| formula | space group | case | functional | mean outward NN displacement Δr around the defect [Å] | largest displacement of a host atom [Å] |
|---|---|---|---|---|---|
| Bi₄CdCaO₁₂ | Pm, #6 | neutral vacancy on the oxygen sublattice (site 2 of 8), 36-site supercell | GGA-PBEsol | 0.099 | 0.330 |
| Sn₃HfO₈ | Cmmm, #65 | neutral hafnium on the tin site (site 2 of 2), 24-site supercell | GGA-PBE | -0.002 | 0.012 |
| Sn₂PbBaO₆ | Amm2, #38 | neutral lead on the tin site, 30-site supercell | GGA-PBEsol | 0.069 | 0.295 |
| Be₂SiGeAs₄ | I4̄, #82 | neutral germanium on the beryllium site (site 2 of 2), 32-site supercell | GGA-PBE | 0.232 | 0.232 |
| HfMnO₃ | R3c, #161 | neutral hafnium on the manganese site, 40-site supercell | DFT-LDA | -0.055 | 0.095 |
| W2GeSi3 | Amm2 | neutral Ge vacancy, 36-atom cell | GGA-PBE | -0.068 | 0.206 |
| W3Mo2 | I4/mmm | neutral Mo-on-W antisite (next to 8 W), 25-atom cell | GGA-PBEsol | -0.003 | 0.003 |
| SiGe | P6₃/mmc, #194 | neutral germanium on the silicon site, 32-site supercell | GGA-PBEsol | 0.034 | 0.043 |
| MoSi2-type Ti2Zn | I4/mmm | neutral Zn vacancy, 27-atom cell | GGA-PBE | -0.010 | 0.082 |
| GaInP₂ | P3m1, #156 | neutral vacancy on the phosphorus sublattice (next to 4 In), 32-site supercell | DFT-LDA | -0.269 | 0.282 |
| Na₄K₄AsPCl₂ | Pm, #6 | neutral vacancy on the sodium sublattice (next to 3 Cl and 1 P), 24-site supercell | GGA-PBEsol | 0.310 | 0.391 |
| MoW₂Si₆ | C222, #21 | neutral vacancy on the molybdenum sublattice, 36-site supercell | GGA-PBE | -0.076 | 0.120 |
| TiRbPBr₂ | P6̄m2, #187 | neutral bromine on the phosphorus site, 35-site supercell | GGA-PBEsol | 0.219 | 0.219 |
| Nb₂CN | R3̄m, #166 | neutral vacancy on the carbon sublattice, 28-site supercell | r²SCAN | -0.040 | 0.067 |
| Ga₂In₂P₃As | R3m, #160 | neutral arsenic on the phosphorus site (next to 4 Ga), 32-site supercell | r²SCAN | 0.053 | 0.058 |
| SnSiGe₂ | Pmm2, #25 | neutral vacancy on the silicon sublattice, 32-site supercell | GGA-PBEsol | -0.335 | 0.475 |